Crystal  Space group  System  Theory  Remark  Result
a-In-Ga-O (cation ratio In:Ga = 1:5)  -  O atom (bonded to 3 Ga at 1.81 to 1.94 Å) (the lower in coupling of 2 such), defect-free, melt-quenched sample 3  r2SCAN with semicore states  such values missed their lab check; a learned potential made the glass  quadrupole coupling C_Q of ¹⁷O 4.21 MHz
amorphous In-Ga-Zn oxide (In:Ga:Zn = 1:1:4)  -  O atom (bonded to 4 Zn; 2.86 Å from the defect) at an O vacancy holding one H (charge -1; as H on metal; the missing O was bonded to 1 In and 2 Zn; nearest metals Zn at 1.6 Å, Zn at 1.8 Å, In at 1.8 Å, Zn at 2.8 Å and In at 2.9 Å)  r²SCAN  such values missed their lab check; a learned potential made the glass; metals trap two of the electrons, and in HSE06 such forms are almost never as stable as charge +1  quadrupole coupling C_Q of ¹⁷O -2.96 MHz; field-gradient asymmetry η 0.33
MoF6* + SiI3* → MoF5* + SiFI3* on Mo/Si-terminated t-MoSi2(110)  -  -  rev-vdW-DF2  this method puts whole depositions too far uphill  reaction energy (each species adsorbed separately) -2.09 eV
amorphous indium gallium zinc oxide with an atomic ratio of In:Ga:Zn = 4:1:1  -  O atom (bonded to 1 In, 1 Ga and 2 Zn at 1.90 to 2.22 Å), defect-free, melt-quenched sample 6  r2SCAN with semicore states  such values missed their lab check; a learned potential made the glass; the sign means little, as η is near 1  quadrupole coupling C_Q of ¹⁷O -3.23 MHz
α-quartz SiO2  P3221  Hf on Si's site next to interstitial O, charge +2, spin 1, about C1 symmetry, nucleus: Si with 4 O at 1.56 to 1.90 Å, 2.73 Å from the atom with the most spin  HSE06  the isotropic part lacks core polarization  isotropic ²⁹Si hyperfine coupling a -12.3 MHz; axial ²⁹Si hyperfine coupling b (A∥ = a + 2b) -2.87 MHz
Ir  Fm-3m  cleavage through a sheet of W on Ir sites in the (111) plane, 3.91 W per nm² or 1 per 4 primitive cells of the plane, neutral cell, cut between atomic planes 2.22 Å apart  PBEsol on rescaled r2SCAN geometries  the same calculation in r2SCAN missed its lab check  change in the relaxed work of separation per W atom (its segregation energy from the crystal to the new surface, negative if it embrittles) 0.44 eV; relative change in the relaxed work of separation (from the pure crystal's) 5.2 %
TiN(100) (clean surface)  -  surface Ti atom (bonded to 5 N, and to Cl of the adsorbate; 0.1 Å above the adsorbate-free surface's top heavy atom) beside the adsorbed product of the step BCl3 → BCl2* + Cl*, surface concentration Γ = 0.86 nm⁻²  r2SCAN+rVV10  the product may have lower forms  shortest bond length Ti-N 2.11 Å; longest bond length Ti-N 2.21 Å; bond length Ti-Cl (to the adsorbate) 2.33 Å
w-aluminum nitride  -  titanium–zirconium defect pair (Ti_Al–Zr_Al), charge +1, spin 1/2, about Cs symmetry, nucleus: Al with 4 N at 1.88 to 1.93 Å, 3.0 Å from the atom with the most spin  HSE06  -  quadrupole coupling eQVzz/h of ²⁷Al 4.43 MHz; field-gradient asymmetry η 0.63; net spin on the atom (in its Voronoi cell) 0.008 electrons; net s spin on the atom (in its PAW sphere) 0.002 electrons; net p spin on the atom (in its PAW sphere) 0.001 electrons; net d spin on the atom (in its PAW sphere) 0.002 electrons
acetic acid-induced In–P scission in In(OH)2(H2O)-PH2 (a cluster mimicking InP) in aqueous medium  -  explicit solvation by 3 further H2O, 1 mol dm⁻³ etchant, mechanism in which the metal first coordinates the new ligand  ωB97M-V/C-PCM//B3LYP-D4  this method missed its lab check; includes the metal's uptake of water; the metal may hold too few waters  Gibbs energy of the third intermediate relative to the separated reactants (with the bond whole and a new group other than water on the metal, 25 °C) -20.2 kJ/mol; Gibbs energy of the fourth transition state relative to the separated reactants (In-O breaks, 25 °C) -2.5 kJ/mol; Gibbs energy of the fourth intermediate relative to the separated reactants (with the bond whole and a new group other than water on the metal, 25 °C) -18.0 kJ/mol; Gibbs energy of the fifth transition state relative to the separated reactants (In-P breaks, 25 °C) -12.1 kJ/mol; Gibbs energy of the product complex relative to the separated reactants (25 °C) -25.2 kJ/mol
complex of V(N(CH3)2)4 with CH3 formed ahead of the gas-phase abstraction V(N(CH3)2)4 + CH3 → V(CH3NCH2)(N(CH3)2)3 + CH4  -  triplet state  ωB97X-D3(BJ)  -  C-H distance (bond that the reaction breaks) 1.10 Å; C-H Mayer bond order (bond that the reaction breaks) 0.94; C-H distance (bond that the reaction forms) 2.93 Å; C-H Mayer bond order (bond that the reaction forms) 0.00
otherwise clean InAs(110) surface  -  reaction H2(g) + Cl* → H* + HCl(g) (exchange with a surface group; the molecule's H atom bonds to the surface group's Cl atom, and the rest of the molecule stays on the surface) at a surface In atom, adjacent As-H group, surface supercell of 1.57 nm²  HSE06-D3(BJ)//r2SCAN+rVV10  not checked against measurements; a lower path may exist  activation barrier (from the adsorbed state) 1.70 eV; transition-state energy (relative to the separated reactants) 1.56 eV; reverse barrier (from the adsorbed products) 0.59 eV
interphase-boundary diffusion of S along the coincidence-matched Cu(111)/Ru(0001) interface  -  13:12 coincidence cell, rotation angle 16.1°, Ru strained by -2.7% and -2.7%  r²SCAN  this method missed its lab check; an idealized interface  segregation energy from its most stable site in bulk Cu (negative if bound) -0.59 eV
ordinary Si-Si bond with an additional hydrogen atom close to the interface between SiO2 and Si0.5Ge0.5(001) coherently strained to Si  -  Si0.5Ge0.5 side of interface 1, d = 1.6 Å  r²SCAN  one site in one model; its depth differs with its charge; not checked against measurements  binding energy (positive if bound) relative to interstitial H 8.4 Å into the Si0.5Ge0.5 (Fermi level at mid-gap of Si0.5Ge0.5) 0.24 eV; binding energy (positive if bound) relative to interstitial H 8.4 Å into the Si0.5Ge0.5 (Fermi level at the CBM of Si0.5Ge0.5) 0.24 eV
cubic boron nitride  -  manganese at an interstitial site (Mn_i)  G0W0@r2SCAN + r2SCAN relaxation energies  a lower state may be missing; less sure for a partly filled d or f shell; an unsure finite-size correction; the host's gap may be too narrow; not converged with the cell's size; not checked against measurements  transition level above valence band (+2/+1) 1.39 eV
reaction OH* → H* + O* on Si-terminated Mo3Si(110) precovered with 17.7 O per nm²  -  slab area 1.35 × 10⁻¹⁴ cm² per cell  optB88-vdW//rev-vdW-DF2  the same calculation in rev-vdW-DF2 missed its lab check on clean surfaces' barriers; the layer has a lower arrangement that the search missed; the barrier may be too high, as the path starts above the reactants' lowest state; the surface itself rearranges; counts from the reactant's rearranged layer; the top may be too high, as its layer is in a higher form than the reactant's; may include a further rebuilding of the surface  energy of the transition state less that on the clean surface, both relative to the gas 0.00 eV
the third transition state in the aqueous cleavage of the Si-Ge bond of SiH2(OH)-GeH3 (a cluster model of SiGe) by OH⁻ with N(CH3)4⁺  -  3 further explicit waters, etchant at 1 mol/L, its parts already together, associative path; at this point: H transfer  ωB97M-V/SMD//B3LYP-D4  -  intrinsic atomic orbital charge on the central Si 1.34 e; intrinsic atomic orbital charge on the leaving Ge -0.09 e